Simulation summary

gaseous In(hfac), name: (hexafluoroacetylacetonato)indium by binary-encounter-Bethe (BEB) theory on Hartree-Fock orbitals with an ωB97M-V threshold (remark: not checked against measurements) -> Maxwell-averaged electron ionisation rate coefficient ⟨σv⟩ at T_e = 2 eV 3.3e-16 m³/s, Maxwell-averaged electron ionisation rate coefficient ⟨σv⟩ at T_e = 3 eV 2.5e-15 m³/s